Simulation summary

We ran r2SCAN+rVV10 on monoclinic Ba₆PtS₅ (space group C2/m, No. 12) and found that its bulk modulus is 46 GPa. We ran r2SCAN+rVV10 on hexagonal Y₆MnSb₂ (space group P-62m, No. 189) and found that its formation energy is -0.7 eV/atom. We ran r2SCAN on cubic ZrCo₄Al (space group F-43m, No. 216) and found that its interband ε2 (0.5 eV) is 91, its interband ε2 (0.75 eV) is 58, its interband ε2 (1 eV) is 53, its interband ε2 (1.25 eV) is 38, its interband ε2 (1.5 eV) is 28 and its interband ε2 (2 eV) is 22. When hexagonal YPt₆B₂ (space group P6/mmm, No. 191) is calculated with r2SCAN, the absorption of a small sphere in water (400 to 700 nm) is 17 μm²/μm³ and the absorption of a small sphere in water (700 to 1350 nm) is 6.4 μm²/μm³. We ran r2SCAN on Y2Rh3IrP4 (space group P-4m2) and found that its resistivity times mean free path along worst axis is 30.9 ×10⁻¹⁶ Ω m². We ran r2SCAN on orthorhombic Sr₂HoCu₂GaO₇ (space group Ima2, No. 46) and found that its hole mass (along b) is 0.32 m_e and its hole mass (along c) is 0.49 m_e. When Ba2Sc2Sb2As (space group I4/mmm) is calculated with r2SCAN+rVV10, the electrons per atom (filled shells, Sb 5p) is 4.5, the band centre from the Fermi level (filled shells, Sb 5p) is -2.67 eV, the electrons per atom (filled shells, As 4s) is 1.6, the band centre from the Fermi level (filled shells, As 4s) is -11.58 eV, the electrons per atom (filled shells, As 4p) is 4.2 and the band centre from the Fermi level (filled shells, As 4p) is -3.63 eV. When tetragonal AgHg₂InSe₄ (space group I-42m, No. 121) is calculated with r2SCAN+rVV10, the permittivity at 633 nm (ε1) is 10 and the permittivity at 633 nm (ε2) is 4.8.